Simulation summary

| compound | space group | method | result |
|---|---|---|---|
| CsPuBr2Cl6 | P-1 | r²SCAN+U | Br NQCC (absolute value) 776 MHz; highest ν_NQR(Br) 389 MHz |
| Na2ZnHf2Se6 | C2/m | r²SCAN+rVV10 | Zn NQCC (absolute value) 7.66 MHz; highest ν_NQR(Zn) 2.29 MHz; Hf-site V_zz -2.55 ×10²¹ V/m²; EFG asymmetry (Hf) 0.33; Hf NQCC (absolute value) 208 MHz; highest ν_NQR(Hf) 44.0 MHz |
| Pr2Co2Al | C2/c | r2SCAN | Al NQCC (absolute value) 4.82 MHz; highest ν_NQR(Al) 1.40 MHz |
| La8Zn2Ga | C2/m | r2SCAN | Ga NQCC (absolute value) 19.3 MHz; highest ν_NQR(Ga) 10.5 MHz |
| zinc chromium nitride ZnCrN2 | I-42d | r2SCAN | Cr NQCC (absolute value) 7.48 MHz; highest ν_NQR(Cr) 3.74 MHz; N-site V_zz -0.60 ×10²¹ V/m²; EFG asymmetry (N) 0.16; N NQCC (absolute value) 0.295 MHz; highest ν_NQR(N) 0.233 MHz |
| Ti-Nb-Zn compound TiNbZn | P4/nmm | r2SCAN | Nb NQCC (absolute value) 30.7 MHz; highest ν_NQR(Nb) 5.12 MHz; Zn-site V_zz -4.32 ×10²¹ V/m²; EFG asymmetry (Zn) 0.00; Zn NQCC (absolute value) 12.8 MHz; highest ν_NQR(Zn) 3.83 MHz |
| barium copper zinc phosphide BaCu5ZnP2 | P4/mmm | r2SCAN | Zn NQCC (absolute value) 3.76 MHz; highest ν_NQR(Zn) 1.13 MHz; P-site V_zz 4.25 ×10²¹ V/m²; EFG asymmetry (P) 0.00 |
| SrNiRhAs2 | I-4m2 | r2SCAN | Ni NQCC (absolute value) 6.77 MHz; highest ν_NQR(Ni) 3.38 MHz; Rh-site V_zz 2.57 ×10²¹ V/m²; EFG asymmetry (Rh) 0.00; As-site V_zz 3.98 ×10²¹ V/m²; EFG asymmetry (As) 0.01 |
| potassium molybdenum bromide K2MoBr6 | I4/m | r²SCAN+U+rVV10 | Mo NQCC (absolute value) 5.84 MHz; highest ν_NQR(Mo) 1.75 MHz |
| potassium lithium thallium iodide KLi2Tl3I6 | C2/m | r²SCAN+rVV10 | Li NQCC (absolute value) 0.055 MHz; highest ν_NQR(Li) 0.028 MHz |
| BiLa6As2Te3 | C2/m | r²SCAN+rVV10 | As NQCC (absolute value) 7.32 MHz; highest ν_NQR(As) 4.04 MHz |
| barium nickel fluoride BaNiF6 | R-3m | r²SCAN+U | Ni NQCC (absolute value) 0.718 MHz; highest ν_NQR(Ni) 0.359 MHz; F-site V_zz 20.7 ×10²¹ V/m²; EFG asymmetry (F) 0.15 |
| CaPdSn4 | P21/m | r2SCAN | Pd NQCC (absolute value) 16.5 MHz; highest ν_NQR(Pd) 4.89 MHz |
| yttrium palladium gallium germanide Y3PdGa3Ge2 | P-62m | r2SCAN | Ge NQCC (absolute value) 58.6 MHz; highest ν_NQR(Ge) 9.77 MHz |
| francium yttrium manganese selenide FrYMnSe3 | Cmcm | r²SCAN+rVV10 | Mn NQCC (absolute value) 26.8 MHz; highest ν_NQR(Mn) 7.94 MHz |
| Sr-Y-Mg compound SrY3Mg4 | P4/mmm | r2SCAN | Mg NQCC (absolute value) 1.82 MHz; highest ν_NQR(Mg) 0.509 MHz |
| cesium manganese phosphide CsMnP | P4/nmm | r²SCAN+rVV10 | Mn NQCC (absolute value) 24.7 MHz; highest ν_NQR(Mn) 7.42 MHz; P-site V_zz -0.21 ×10²¹ V/m²; EFG asymmetry (P) 0.00 |
| lutetium scandium oxide LuScO3 | Pnma | r2SCAN | Sc NQCC (absolute value) 12.3 MHz; highest ν_NQR(Sc) 2.50 MHz |
| Sc-Co-Rh-Ga compound ScCoRh2Ga4 | R-3m | r2SCAN | Co NQCC (absolute value) 3.59 MHz; highest ν_NQR(Co) 0.752 MHz; Rh-site V_zz -0.98 ×10²¹ V/m²; EFG asymmetry (Rh) 0.30 |
| Th2NiB10 | Pbam | r2SCAN | Ni NQCC (absolute value) 9.51 MHz; highest ν_NQR(Ni) 4.90 MHz |
| potassium rhenium nitride K2ReN3 | Cmcm | r2SCAN | Re NQCC (absolute value) 431 MHz; highest ν_NQR(Re) 116 MHz |
| cesium zinc rhodium fluoride Cs2Zn3RhF12 | R-3m | r2SCAN | Zn NQCC (absolute value) 22.8 MHz; highest ν_NQR(Zn) 6.81 MHz; Rh-site V_zz -22.3 ×10²¹ V/m²; EFG asymmetry (Rh) 0.29 |
| Ca-Pd-Ag compound CaPd2Ag4 | I4/mmm | r2SCAN | Pd NQCC (absolute value) 59.6 MHz; highest ν_NQR(Pd) 17.9 MHz; Ag-site V_zz 9.82 ×10²¹ V/m²; EFG asymmetry (Ag) 0.89 |
| potassium lithium copper fluoride KLiCuF6 | C2/m | r2SCAN | Cu NQCC (absolute value) 19.6 MHz; highest ν_NQR(Cu) 9.80 MHz |
| scandium chromium carbide ScCrC2 | P63/mmc | r2SCAN | Cr NQCC (absolute value) 20.2 MHz; highest ν_NQR(Cr) 10.2 MHz; C-site V_zz 0.81 ×10²¹ V/m²; EFG asymmetry (C) 0.07 |
| Ti-Mo-Bi compound Ti6MoBi2 | P-62m | r2SCAN | Bi NQCC (absolute value) 154 MHz; highest ν_NQR(Bi) 25.7 MHz |
| strontium bismuth zirconium oxide SrBi2ZrO6 | R3 | r2SCAN | Zr NQCC (absolute value) 28.9 MHz; highest ν_NQR(Zr) 8.66 MHz |
| KNaTeO3·3H2O | P31c | r2SCAN | Na NQCC (absolute value) 0.637 MHz; highest ν_NQR(Na) 0.319 MHz; Te-site V_zz -42.2 ×10²¹ V/m²; EFG asymmetry (Te) 0.00 |
| C14H13NO | Pc | r²SCAN+rVV10 | N NQCC (absolute value) 3.74 MHz; highest ν_NQR(N) 3.07 MHz |
| C14H18Br2N2O2 | P21/c | r²SCAN+rVV10 | N NQCC (absolute value) 3.43 MHz; highest ν_NQR(N) 2.88 MHz; Br-site V_zz 69.9 ×10²¹ V/m²; EFG asymmetry (Br) 0.04; Br NQCC (absolute value) 522 MHz; highest ν_NQR(Br) 261 MHz |
| molybdenum manganese boride Mo2MnB2 | P4/mbm | r2SCAN | Mn NQCC (absolute value) 17.8 MHz; highest ν_NQR(Mn) 5.15 MHz; B-site V_zz -0.21 ×10²¹ V/m²; EFG asymmetry (B) 0.22; B NQCC (absolute value) 0.201 MHz; highest ν_NQR(B) 0.101 MHz |
| Mg3Cr2Si3O12 | Ia-3d | r²SCAN+U | Cr NQCC (absolute value) 0.050 MHz; highest ν_NQR(Cr) 0.025 MHz; Si-site V_zz -2.04 ×10²¹ V/m²; EFG asymmetry (Si) 0.00; O-site V_zz 5.63 ×10²¹ V/m²; EFG asymmetry (O) 0.53 |